Calculated properties

Within r²SCAN, rhombohedral Hf2Mo3Cr (space group R-3m, no. 166) is found to have a DOS at E_F of 0.58 per eV per atom.